DFT results

## Ta3IrS6 (P6_3/mcm), no spin
r2SCAN results
G: 81.3 GPa
Young's modulus: 200 GPa

## InPt2Lu (Fm-3m)
r2SCAN results
G: 30 GPa
Young's modulus: 85 GPa

## SnRuS (Pmn21)
r2SCAN results
G: 86.6 GPa
Young's modulus: 214 GPa

## PtZrSb (Pnma)
r2SCAN results
G: 29 GPa
Young's modulus: 83 GPa

## Na4SiSe3S (P21)
PBE results
G: 7.9 GPa
Young's modulus: 20 GPa

## antifluorite beryllium carbide
r²SCAN+rVV10 results
G: 244 GPa
Young's modulus: 526 GPa
experimental value: Young's modulus 313.81 GPa (293 K)

## Cs2ZrP2O8 (P-3m1)
r²SCAN+rVV10 results
G: 20 GPa
Young's modulus: 53 GPa

## HgTi (P4/mmm)
r2SCAN results
G: 53 GPa
Young's modulus: 139 GPa